Computed values

The (101) facet of Mn2FeAl3 (space group P4/mmm) (slab thickness = 5.4 Å) was studied in DFT-PBEsol, where its net moment equals 1.1 μB/atom.

A Si-on-Al substitution (SiAl) (site 2 of 2) in Ga3Al2P2As3 (space group Cm) (1 of 6 replaced) was studied in PET-OMat-S+D3(BJ) (machine-learned potential), where its substitution energy equals 1.1 eV.

Within PET-MAD-S 1.6 (machine-learned potential), Cu3AgIn3Sn (space group Pmm2) is found to have a volume of 18 Å³/atom.

Si5C3Sn2 (space group Cm) was studied in MACE-MPA-0 (machine-learned potential), where its energy of formation equals 0.3 eV/atom.

CuFeCoGe2 (space group P2/c) was studied in DFT-r2SCAN, where its lattice constant a equals 3.872 Å, its lattice constant b equals 6.607 Å and its lattice constant c equals 4.903 Å.

Within DFT-PBEsol, a (11-20) surface slab of LaNiSi2 (film thickness ~8 Å, plane indexed on the ordered lattice, Nd replacing the outermost La atoms) is found to have a net moment of 0.4 μB/atom.

Within r2SCAN+SOC, the (110) facet of Zr4PtAg (space group P4/mmm) (slab thickness = 9.4 Å) is found to have a work function of 3.8 eV.

Within DFT-HSE06, a Cl-on-F substitution (ClF) (site 1 of 2) in post-perovskite NaCoF3 (1 of 18 replaced) is found to have a lattice constant a of 3.084 Å, a lattice constant b of 10.24 Å, a lattice constant c of 7.744 Å and a mean distance from the doped site to its 2 nearest neighbours of 2.295 Å.

Mn3B2 (space group P4/mbm) was studied in DFT-HSE06, where its density of states within about 0.4 eV of the Fermi level equals 0.458 states/eV per atom, its spin polarisation near the Fermi level equals -21.74 % and its largest spin moment on one atom equals 3.122 μB.

The (11-20) facet of SrCuGe (space group P-6m2) (slab thickness = 6.2 Å) was studied in DFT-HSE06, where its density of states within about 0.2 eV of the Fermi level equals 0.383 states/eV per atom.

Within r2SCAN+SOC, a neutral vacant Zn site (VZn) (site 3 of 3) in Sr2AuZn4Sn3 (space group P-4m2) (30-atom simulation cell) is found to have a density of states within about 0.4 eV of the Fermi level of 0.336 states/eV per atom.

Within rSCAN, P substituting for N (site 3 of 3) in Sc3In2AlN6 (space group P-3m1) (1 in 18) (remark: doubtful: it includes the strain energy of another functional's geometry) is found to have a substitution energy of 2.5 eV.

Within DFT (LDA), SrHfP2 (space group R3m) is found to have a density of states within about 0.2 eV of the Fermi level of 0.193 states/eV per atom and a mean Fermi velocity of 4.996 10⁵ m/s.

The (001) surface of Y2Al3Si2 (space group C2/m) (6.4 Å film) was studied in DFT-HSE06, where its work function equals 3.5 eV.

Within HSE12, the (100) facet of InAl4PSb4 (space group I-4) (slab thickness = 19.2 Å) is found to have an ionization energy of 5.5 eV.

A Be-on-Al substitution (BeAl) in 3R-CuAlO2 (1 of 7 replaced) was studied in DFT-r2SCAN, where its lattice constant a equals 2.826 Å, its lattice constant c equals 16.82 Å, its mean distance from the doped site to its 6 nearest neighbours equals 1.881 Å and its change in volume per atom equals -2.077 %.

The (10-10) facet of YAgSn (space group P6_3mc) (slab thickness = 8.1 Å) was studied in WC, where its work function equals 4.2 eV.

Within HISS, an I-on-Br substitution (IBr) (site 2 of 2) in RbK2SbBr6 (space group R3) (1 of 18 replaced) is found to have a theoretical widest gap near the Fermi level of 4.088 eV and a theoretical gap between filled and empty levels of 4.088 eV.

Within DFT-PBEsol, RaCa2As2 (space group P-3m1) is found to have a volume of 33 Å³/atom.

Mg3SnSe4 (space group I-42m) was studied in DFT-PBEsol, where its volume equals 29 Å³/atom.

WRuO4 (space group Cmmm) was studied in rev-vdW-DF2 (remark: doubtful: it includes the strain energy of another functional's geometry), where its energy of formation equals -1.7 eV/atom.

Ge substituting for C in Si5C (space group P-4m2) (1 in 8) was studied in r2SCAN+SOC, where its substitution energy equals -0.5 eV.

Within MEAM (force field), the (101) surface of Mo2Pd3 (space group I4/mmm) (8.1 Å film) is found to have a surface energy of 2.0 J/m2.

A neutral Cl-on-Br antisite defect (ClBr) in RbTlClBr (space group P4/mmm) (32-atom simulation cell) was studied in DFT-HSE06, where its theoretical widest gap near the Fermi level equals 3.723 eV and its theoretical gap between filled and empty levels equals 3.723 eV.